First-principles data

Na3AcBi2Te6 (space group C2/m, no. 12) by r²SCAN+rVV10 -> Bi 6s PDOS per atom integrated over occupied states 2.0, mean energy of the filled bismuth 6s states measured from the valence band edge -10.13 eV, Bi 6p PDOS per atom integrated over occupied states 2.5, Ac 6d PDOS per atom integrated over occupied states 1.9, Ac 5f PDOS per atom integrated over occupied states 0.4, mean energy of the filled actinium 5f states measured from the valence band edge -2.52 eV
Sc5HfIr6 (space group Immm) by r2SCAN meta-GGA -> Sc 3d PDOS per atom integrated over occupied states 1.8, occupied Sc 3d band centre relative to E_F -3.26 eV, Hf 5d PDOS per atom integrated over occupied states 3.0, occupied Hf 5d band centre relative to E_F -3.79 eV, Ir 5d PDOS per atom integrated over occupied states 8.1, occupied Ir 5d band centre relative to E_F -3.37 eV
Mn13Fe3O32 (space group C2/m, no. 12) by r²SCAN+U -> Mn 3d PDOS per atom integrated over occupied states 4.8, mean energy of the filled manganese 3d states measured from the valence band edge -3.85 eV, Fe 3d PDOS per atom integrated over occupied states 5.9, mean energy of the filled iron 3d states measured from the valence band edge -3.72 eV, O 2p PDOS per atom integrated over occupied states 4.8, mean energy of the filled oxygen 2p states measured from the valence band edge -2.86 eV
Heusler ScNi2Sn (space group Fm-3m) by r2SCAN meta-GGA -> Sc 3d PDOS per atom integrated over occupied states 2.0, occupied Sc 3d band centre relative to E_F -2.56 eV, Ni 3d PDOS per atom integrated over occupied states 9.0, occupied Ni 3d band centre relative to E_F -1.94 eV, Sn 5s PDOS per atom integrated over occupied states 1.4, occupied Sn 5s band centre relative to E_F -8.64 eV
BaMn2Sn2 (space group I4/mmm) by r2SCAN meta-GGA -> Ba 5p PDOS per atom integrated over occupied states 6.0, occupied Ba 5p band centre relative to E_F -13.87 eV, Mn 3d PDOS per atom integrated over occupied states 5.5, occupied Mn 3d band centre relative to E_F -3.58 eV, Sn 5s PDOS per atom integrated over occupied states 1.6, occupied Sn 5s band centre relative to E_F -7.65 eV
La4Sn5Si2 (space group P2/m, no. 10) by r2SCAN meta-GGA -> La 5d PDOS per atom integrated over occupied states 2.2, occupied La 5d band centre relative to E_F -2.20 eV, La 4f PDOS per atom integrated over occupied states 0.2, occupied La 4f band centre relative to E_F -1.46 eV, Sn 5s PDOS per atom integrated over occupied states 1.4, occupied Sn 5s band centre relative to E_F -7.26 eV
Ca2IrInC (space group P4/mmm) by r2SCAN meta-GGA -> Ir 5d PDOS per atom integrated over occupied states 7.8, occupied Ir 5d band centre relative to E_F -2.91 eV, In 5s PDOS per atom integrated over occupied states 1.6, occupied In 5s band centre relative to E_F -5.60 eV, In 5p PDOS per atom integrated over occupied states 2.6, occupied In 5p band centre relative to E_F -1.81 eV
Zr2RhGa8 (space group P4/mmm, no. 123) by r2SCAN meta-GGA -> Ga 4p PDOS per atom integrated over occupied states 2.0, occupied Ga 4p band centre relative to E_F -4.13 eV
Pr3Ni13B2 (space group P6/mmm, no. 191) by r2SCAN meta-GGA -> Pr 5d PDOS per atom integrated over occupied states 2.5, occupied Pr 5d band centre relative to E_F -2.94 eV, Ni 3d PDOS per atom integrated over occupied states 8.8, occupied Ni 3d band centre relative to E_F -2.00 eV, B 2p PDOS per atom integrated over occupied states 2.6, occupied B 2p band centre relative to E_F -4.28 eV
C13H18N2OS (space group Cc) by r²SCAN+rVV10 -> C 2p PDOS per atom integrated over occupied states 2.8, mean energy of the filled carbon 2p states measured from the valence band edge -5.47 eV, H 1s PDOS per atom integrated over occupied states 0.7, mean energy of the filled hydrogen 1s states measured from the valence band edge -5.83 eV, O 2p PDOS per atom integrated over occupied states 4.2, mean energy of the filled oxygen 2p states measured from the valence band edge -5.00 eV
MoSb4O12 (space group I4/mmm, no. 139) by r²SCAN+U -> Mo 4d PDOS per atom integrated over occupied states 3.7, mean energy of the filled molybdenum 4d states measured from the valence band edge -3.07 eV, Sb 5s PDOS per atom integrated over occupied states 0.7, mean energy of the filled antimony 5s states measured from the valence band edge -8.31 eV, Sb 5p PDOS per atom integrated over occupied states 1.0, mean energy of the filled antimony 5p states measured from the valence band edge -4.99 eV
Mg2Ni3IrSi4 (space group P-4m2, no. 115) by r2SCAN meta-GGA -> Ni 3d PDOS per atom integrated over occupied states 8.9, occupied Ni 3d band centre relative to E_F -2.71 eV, Ir 5d PDOS per atom integrated over occupied states 8.2, occupied Ir 5d band centre relative to E_F -4.08 eV, Si 3p PDOS per atom integrated over occupied states 3.2, occupied Si 3p band centre relative to E_F -4.41 eV
Rb3CdF6 (space group P21/c) by r2SCAN meta-GGA -> Rb 4p PDOS per atom integrated over occupied states 6.0, occupied Rb 4p band centre relative to E_F -7.65 eV, Cd 4d PDOS per atom integrated over occupied states 9.7, occupied Cd 4d band centre relative to E_F -5.66 eV, F 2p PDOS per atom integrated over occupied states 5.7, occupied F 2p band centre relative to E_F -1.55 eV
Ba2LaPdO6 (space group Fm-3m, no. 225) by r2SCAN meta-GGA -> Pd 4d PDOS per atom integrated over occupied states 7.6, occupied Pd 4d band centre relative to E_F -4.07 eV, O 2p PDOS per atom integrated over occupied states 4.9, occupied O 2p band centre relative to E_F -1.72 eV
YTi2Ga2 (space group I4/mmm, no. 139) by r2SCAN meta-GGA -> Y 4d PDOS per atom integrated over occupied states 2.0, occupied Y 4d band centre relative to E_F -1.72 eV, Ti 3d PDOS per atom integrated over occupied states 2.8, occupied Ti 3d band centre relative to E_F -1.19 eV, Ga 4s PDOS per atom integrated over occupied states 1.1, occupied Ga 4s band centre relative to E_F -6.58 eV
KLaPo2 (space group R-3m, no. 166) by r²SCAN+rVV10 -> Po 6p PDOS per atom integrated over occupied states 4.8, mean energy of the filled polonium 6p states measured from the valence band edge -1.30 eV
BaCrSeO6 (space group C2) by r2SCAN meta-GGA -> Ba 5p PDOS per atom integrated over occupied states 5.9, mean energy of the filled barium 5p states measured from the valence band edge -11.00 eV, Cr 3d PDOS per atom integrated over occupied states 3.9, mean energy of the filled chromium 3d states measured from the valence band edge -2.88 eV, Se 4p PDOS per atom integrated over occupied states 1.4, mean energy of the filled selenium 4p states measured from the valence band edge -7.00 eV
BaIr2As2 (space group C2/c, no. 15) by r2SCAN meta-GGA -> As 4p PDOS per atom integrated over occupied states 3.7, occupied As 4p band centre relative to E_F -4.60 eV
Pd5CuAl6 (space group Cmmm, no. 65) by r2SCAN meta-GGA -> Pd 4d PDOS per atom integrated over occupied states 9.4, occupied Pd 4d band centre relative to E_F -4.22 eV, Cu 3d PDOS per atom integrated over occupied states 9.7, occupied Cu 3d band centre relative to E_F -3.87 eV, Al 3p PDOS per atom integrated over occupied states 2.2, occupied Al 3p band centre relative to E_F -4.36 eV
FrCeSe2 (space group R-3m, no. 166) by r²SCAN+rVV10 -> Ce 5d PDOS per atom integrated over occupied states 1.7, Ce 4f PDOS per atom integrated over occupied states 1.2, mean energy of the filled cerium 4f states measured from the valence band edge -0.23 eV, Se 4p PDOS per atom integrated over occupied states 4.8, mean energy of the filled selenium 4p states measured from the valence band edge -2.55 eV
CsTlAs (space group C2/m) by r²SCAN+rVV10 -> Cs 5p PDOS per atom integrated over occupied states 5.9, mean energy of the filled cesium 5p states measured from the valence band edge -9.96 eV, Tl 6s PDOS per atom integrated over occupied states 1.7, mean energy of the filled thallium 6s states measured from the valence band edge -5.82 eV, Tl 6p PDOS per atom integrated over occupied states 1.5, As 4s PDOS per atom integrated over occupied states 1.7
TlMnCrSe3 (space group P2_1/m, no. 11) by r2SCAN meta-GGA -> Tl 6s PDOS per atom integrated over occupied states 1.9, mean energy of the filled thallium 6s states measured from the valence band edge -5.09 eV, Tl 6p PDOS per atom integrated over occupied states 0.9, Mn 3d PDOS per atom integrated over occupied states 5.4, mean energy of the filled manganese 3d states measured from the valence band edge -3.02 eV, Cr 3d PDOS per atom integrated over occupied states 4.7
Rh3PdSn4 (space group Pm, no. 6) by r2SCAN meta-GGA -> Rh 4d PDOS per atom integrated over occupied states 8.5, occupied Rh 4d band centre relative to E_F -2.40 eV, Pd 4d PDOS per atom integrated over occupied states 9.3, occupied Pd 4d band centre relative to E_F -3.46 eV, Sn 5s PDOS per atom integrated over occupied states 1.4, occupied Sn 5s band centre relative to E_F -7.58 eV
Y2Te5O13 (space group P-1, no. 2) by r²SCAN+rVV10 -> O 2p PDOS per atom integrated over occupied states 5.0, mean energy of the filled oxygen 2p states measured from the valence band edge -2.65 eV
TiPdAgIn (space group F-43m, no. 216) by r2SCAN meta-GGA -> In 5s PDOS per atom integrated over occupied states 1.2, occupied In 5s band centre relative to E_F -6.53 eV, In 5p PDOS per atom integrated over occupied states 2.7, occupied In 5p band centre relative to E_F -3.06 eV
Mg2Pt2Sn (space group Immm, no. 71) by r2SCAN meta-GGA -> Pt 5d PDOS per atom integrated over occupied states 9.3, occupied Pt 5d band centre relative to E_F -3.65 eV, Sn 5s PDOS per atom integrated over occupied states 1.6, occupied Sn 5s band centre relative to E_F -8.16 eV, Sn 5p PDOS per atom integrated over occupied states 3.3, occupied Sn 5p band centre relative to E_F -3.92 eV
Y3Pt4Zn2 (space group C2/m, no. 12) by r2SCAN meta-GGA -> Y 4d PDOS per atom integrated over occupied states 2.0, occupied Y 4d band centre relative to E_F -3.00 eV, Pt 5d PDOS per atom integrated over occupied states 9.2, occupied Pt 5d band centre relative to E_F -3.37 eV, Zn 3d PDOS per atom integrated over occupied states 10, occupied Zn 3d band centre relative to E_F -7.35 eV
Mo2CoNi (space group Pmmm, no. 47) by r2SCAN meta-GGA -> Mo 4d PDOS per atom integrated over occupied states 5.3, occupied Mo 4d band centre relative to E_F -2.96 eV, Co 3d PDOS per atom integrated over occupied states 7.7, occupied Co 3d band centre relative to E_F -2.54 eV, Ni 3d PDOS per atom integrated over occupied states 8.8, occupied Ni 3d band centre relative to E_F -2.27 eV
VOI2 (space group Immm, no. 71) by r²SCAN+U+rVV10 -> V 3d PDOS per atom integrated over occupied states 3.3, occupied V 3d band centre relative to E_F -2.93 eV, O 2p PDOS per atom integrated over occupied states 4.8, occupied O 2p band centre relative to E_F -4.31 eV, I 5p PDOS per atom integrated over occupied states 5.2, occupied I 5p band centre relative to E_F -2.59 eV
AgCu2GeS4 (space group I-42m, no. 121) by r2SCAN meta-GGA -> Ag 4d PDOS per atom integrated over occupied states 9.8, occupied Ag 4d band centre relative to E_F -3.54 eV, Cu 3d PDOS per atom integrated over occupied states 9.6, occupied Cu 3d band centre relative to E_F -2.05 eV, Ge 4s PDOS per atom integrated over occupied states 1.2, occupied Ge 4s band centre relative to E_F -10.50 eV
Ba2AgAuP2 (space group P-6m2, no. 187) by r²SCAN+rVV10 -> Ba 5p PDOS per atom integrated over occupied states 6.0, occupied Ba 5p band centre relative to E_F -13.89 eV, Ag 4d PDOS per atom integrated over occupied states 9.8, occupied Ag 4d band centre relative to E_F -5.41 eV, Au 5d PDOS per atom integrated over occupied states 9.7, occupied Au 5d band centre relative to E_F -5.19 eV
CeSe2S (space group P21/m) by r²SCAN+rVV10 -> Ce 5d PDOS per atom integrated over occupied states 2.2, Ce 4f PDOS per atom integrated over occupied states 1.0, mean energy of the filled cerium 4f states measured from the valence band edge -0.91 eV, Se 4p PDOS per atom integrated over occupied states 4.1, mean energy of the filled selenium 4p states measured from the valence band edge -2.17 eV, S 3p PDOS per atom integrated over occupied states 4.5